We ran DFT (LDA) on TaSnS3Se (#156) and found that its formation energy is -0.62 eV/atom.